Calculated properties

The recoil ejection of HF from the surface of rearranged form of amorphous HfO2 with F, then modified (added HF: 5.0 per nm²) (kick along the outward normal to the group HF as a whole, which has 1 F-Hf bond to the surface and whose F lies 2.49 Å below the highest atom, 1.19 nm² cell at 0 K, one trajectory after a recoil of 1.587 eV) was studied in r²SCAN molecular dynamics (remark: may be off, as the trajectory didn't conserve energy well; a learned potential made the glass), where its magnetic moment within the HF's atomic spheres (at 136.3 fs) equals 0.00 μB and its magnetic moment within the HF's atomic spheres (at 166.3 fs) equals 0.00 μB.